When interstitial Cl in monoclinic ZrO2 in P21/c is calculated with r2SCAN with HSE06 band edges (remark: further charges may be stable), the emission FWHM at room temperature for electron capture in charge state 0 is 0.72 eV.

When B on C's site in 4H-SiC in P63mc (site 2a at 0 0 0.19) is calculated with HSE06 (remark: further charges may be stable), the emission FWHM at room temperature for electron capture in charge state 0 is 0.46 eV.

We ran r2SCAN with HSE06 band edges on the F_{O} defect in lithium ditungstate (Li₂W₂O₇) in P-1 (Wyck. 2i, x/a = 0.08, y/b = 0.71, z/c = 0.87) and found that its 300 K emission peak width (FWHM) for capture of a VBM hole by the 0 charge state is 0.67 eV.

When the Al_{Sc} defect in cubic scandium oxide (8a (0, 0, 0)) is calculated with r2SCAN with HSE06 band edges, the emission FWHM at room temperature for electron capture in charge state +1 is 0.68 eV.